loss of one ligand from Ru(acac)2* to give Ru(acac)* + acac* on Ru(10-15), acac: acetylacetonate by RPBE//rev-vdW-DF2 (remark: the barrier may be too low, as DFT didn't follow the whole path) => activation energy from the adsorbed reactant 0.22 eV
CH2N* → CH2* + N* on Cu(111) by optB88-vdW//rev-vdW-DF2 (remark: the same calculation in rev-vdW-DF2 missed its lab check) => activation energy from the adsorbed reactant 2.37 eV
SiHOH(a) → OH(a) + SiH(a) on the molybdenum (110) surface by rev-vdW-DF2 (remark: this method missed its lab check) => activation energy from the adsorbed reactant 0.64 eV
Al(CH3O)I* → Al(CH3O)* + I* on the Al-terminated Al3Ta(110) surface by RPBE//rev-vdW-DF2 (remark: the surface itself rearranges) => activation energy from the adsorbed reactant 0.86 eV
reaction cyclo[CCCHCHCH]* → CCHCHCHC* on Al/Ir-terminated IrAl(110) by RPBE//rev-vdW-DF2 (remark: the barrier may be too low, as DFT didn't follow the whole path) => activation energy from the adsorbed reactant 0.87 eV
dissociation step AlH2(N(CH3)3)(ad) → AlH2(ad) + N(CH3)3(ad) on the Al-terminated RuAl(100) slab by rev-vdW-DF2 (remark: this method missed its lab check; the barrier may be too low, as DFT didn't follow the whole path) => activation energy from the adsorbed reactant 0.72 eV
the reaction SiI3OC(CH3)(CHC(CH3)(O))* → acac* + SiI3* on Ni/Si-terminated NiSi(111), acac: acetylacetonate by optB88-vdW//rev-vdW-DF2 (remark: the same calculation in rev-vdW-DF2 missed its lab check; a lower, chelated state may have been missed; only an estimate, as no saddle converged) => activation energy from the adsorbed reactant 0.54 eV
the reaction SiClCH3* → CH3* + SiCl* on Si-terminated tetragonal MoSi2(112) by rev-vdW-DF2 (remark: this method missed its lab check) => activation energy from the adsorbed reactant 1.25 eV
reaction Nb(CH3NCH2)(N(CH3)2)4* → Nb(N(CH3)2)4* + CH3NCH2* on Si-terminated NbSi2(10-12) by rev-vdW-DF2 (remark: this method missed its lab check; the barrier may be far too high, as the path may not begin at the reactant's lowest pose) => activation energy from the adsorbed reactant 0.74 eV
bond scission of adsorbed C2H5 that gives CH3* and CH2* on Si-terminated C54-type TiSi2(111) by optB88-vdW//rev-vdW-DF2 (remark: the same calculation in rev-vdW-DF2 missed its lab check) => activation energy from the adsorbed reactant 1.92 eV
surface reaction NO* → N* + O* on the Si-terminated MnP-type RhSi(011) surface (axes b < a < c) by RPBE//rev-vdW-DF2 => activation energy from the adsorbed reactant 0.44 eV
the reaction Mo((CH3)3CNH)((CH3)3CN)(NH2)* → Mo((CH3)3CNH2)((CH3)3CN)(NH)* on Mo/N-terminated β-Mo2N(001) by r2SCAN+rVV10//rev-vdW-DF2 (remark: the same calculation in rev-vdW-DF2 missed its lab check; the program warned about an electronic state) => activation energy from the adsorbed reactant 1.57 eV